The band of the bend of CH bonded to two C and Hf (the 2nd highest in wavenumber of 6 such; one mode per cell) at the reacting site before the step O-H* + (O)2Hf(C5H5)(NMe2)* → (O)3Hf(C5H5)* + HNMe2 (earlier: HfCp(NMe2)3 binds at O-H and loses NMe2 as HNMe2, then the grafted group loses NMe2 as HNMe2 to another O-H) on amorphous SiO2 with 4.1 OH/nm² (1.5 nm² surface cell) was studied in r²SCAN+rVV10 (remark: not checked against measurements; one small patch, and a learned potential made the glass), where its infrared intensity (per cell, field normal to the surface) equals 0.0 km/mol.
Within DFT (PBEsol), the band of the rock of NH2 bonded to Si (mixed with the wag of NH2 bonded to Hf and Si; the highest in wavenumber of 3 such; one mode per cell) at the reacting site after the step N-HfCl(NH2)2* + NH3 → N-Hf(NH2)3* + HCl (earlier: HfCl4 binds at N-H and loses Cl as HCl, then NH3 replaces the grafted group's Cl with NH2, releasing HCl (twice)) on β-Si3N4(0001) functionalized with NH2 at 6.0/nm² and NH at 6.0/nm² (1.5 nm² surface cell) (remark: not checked against measurements; the product may have lower forms; rough, from few k-points) is found to have an infrared intensity (per cell, summed over both in-plane directions) of 120 km/mol.